Ru2IrO6 [P21/c]
functional: r²SCAN
largest atomic moment: 0.74 μB
magnetisation: 0.00 T
size of the spin polarisation at Fermi level: 0.00 %
lead of parallel spins over the best other order: -27.2 meV per magnetic atom

Au2Sc2SnS4 [Pm, no. 6]
functional: r2SCAN+rVV10
volume: 21.5 Å³ per atom

(105)-oriented Ni3Pt4 surface [I4/mmm, no. 139]
functional: r²SCAN
surface energy: 1.92 J/m²

(001)-oriented Nb5MoBiSb surface [Pmm2, no. 25]
functional: r²SCAN
surface energy: 1.99 J/m²